AbC AcB-stacked antiparallel bilayer ZrSe2, biaxially strained by -2%, stacking written from the bottom layer up, anion sites capitalized; HSE06 on r²SCAN+rVV10 geometries (remark: not checked against measurements); electrostatic potential offset Δφ of the upper layer relative to the lower (averaged over atomic positions): 58.4 mV
2L α-In2Se3 (AbBcA/BaCcB, tetrahedral sides outward), biaxially strained by -4%, stacking written from the bottom layer up, anion sites capitalized; rev-vdW-DF2 with spin-orbit coupling (remark: not checked against measurements; a layer's own planes slip at some shifts, so it may keep its form only by symmetry); electrostatic potential offset Δφ of the upper layer relative to the lower (averaged over atomic positions): 23.4 mV